Q: What does DFT-PBEsol give for tetragonal Al$_{3}$Ru in P4/mmm, #123?
A: The density is 5.369 g/cm³, the mean distance to the nearest neighbour is 2.638 Å, the lattice constant a is 4.195 Å, the lattice constant c is 3.200 Å and the mean distance from the Ru site to its 12 nearest neighbours is 2.747 Å.

Q: What does DFT-PBEsol give for Fe in Fm-3m (remark: doubtful)?
A: The largest spin moment on one atom is 0.389 μB.
In the lab, Fe (fcc, Fm-3m) shows an ordered moment of 0.7 μB (for Fe, metastable fcc phase).

Q: What does MACE-MPA-0 (machine-learned potential) give for Pd3Co5Si8 in Cm (+2% uniaxial strain along [100])?
A: The volume is 13 Å³ per atom.

Q: What does rSCAN give for monoclinic ordered Zr$_{0.25}$Ti$_{0.75}$O$_{2}$ in Pm, #6 (remark: doubtful: it includes the strain energy of another functional's geometry)?
A: The formation energy is -3.4 eV per atom.

Q: What does hybrid DFT (HSE06) give for hexagonal tungsten disilicide ((0001) biaxial strain, ε = -1.2%)?
A: The calculated smallest direct gap is 1.146 eV.

Task: estimate the DFT-PBEsol result for tetragonal aluminum niobate (AlNbO$_{4}$) in P$\bar{4}$m2, #115.
Answer: formation energy -2.7 eV per atom

Task: estimate the DFT-PBE result for rhombohedral ordered Mg$_{0.8}$Cd$_{0.2}$Se in R3m, #160.
Answer: formation energy -1.1 eV per atom

Q: What does DFT (r2SCAN) give for trigonal ZrHf$_{2}$O$_{6}$ in P$\bar{3}$m1, #164?
A: The calculated band gap is 4.1 eV.

Q: What does DFT (r2SCAN) give for cubic GeTiO$_{4}$ in F$\bar{4}$3m, #216 (keeping the GeSiO$_{4}$ lattice)?
A: The calculated band gap is 5.9 eV.

Task: estimate the MACE-MPA-0+D3(BJ) (machine-learned potential) result for monoclinic TaLaBa$_{2}$O$_{6}$ in C2/m, #12.
Answer: volume 16 Å³ per atom

Task: estimate the hybrid DFT (HSE06) result for a sheet of ordered Sn$_{0.5}$Ge$_{0.5}$O$_{2}$ (uniaxial strain of -1.6% parallel to the shortest primitive vector).
Answer: calculated band gap 4.8 eV

Q: What does rev-vdW-DF2 give for orthorhombic BC$_{2}$N in P222$_{1}$, #17?
A: The calculated band gap is 2.3 eV.
As measured, BC2N (phase not stated) has a band gap of 2.0 eV.